Q: What does HISS give for the (001) orthorhombic Ta$_5$WMo$_6$ surface (#71) (20.3 Å film)?
A: The work function is 4.77 eV.

Task: estimate the v2-sregTM result for the (10$\bar{1}$0) hexagonal TaMoSi surface (#189) (17.9 Å film).
Answer: work function 4.54 eV

Task: estimate the HSE result for the (100) surface of VSiSb (P4/nmm) (7.0 Å film).
Answer: work function 4.17 eV

Task: estimate the GGA-PBEsol result for the (010) orthorhombic Ti$_5$VRh$_6$ surface (#71) (10.3 Å film).
Answer: work function 4.42 eV

Q: What does HSE give for the (100) tetragonal LaRu$_2$GeSi surface (#107) (8.5 Å film)?
A: The work function is 4.13 eV.

Q: What does r2SCAN+rVV10 give for the (100) tetragonal LaFeCN surface (#129) (9.0 Å film)?
A: The work function is 3.06 eV.

Task: estimate the HSE result for a film with its surfaces parallel to the (100) planes of CrP (about 9 Å thick, with Mo for the outermost Cr).
Answer: work function 4.79 eV

Task: estimate the SOGGA result for a sheet of NbSn2S6 (C2/m) (1 layer).
Answer: work function 5.60 eV

Q: What does r²SCAN give for the (10-10) surface of TaNbN (P-3m1) (10.7 Å film)?
A: The work function is 3.85 eV.

Task: estimate the vdW-DF3-opt1 result for the (100) orthorhombic Ti$_2$ZnAl$_3$ surface (#65) (3.8 Å film).
Answer: work function 4.26 eV

Task: estimate the GGA-PBEsol result for the (10$\bar{1}$0) hexagonal MgCuP surface (#189) (5.4 Å film).
Answer: work function 3.70 eV

Q: What does r²SCAN give for the (110) tetragonal HfPd$_4$Zn$_5$ surface (#123) (8.7 Å film)?
A: The work function is 4.54 eV.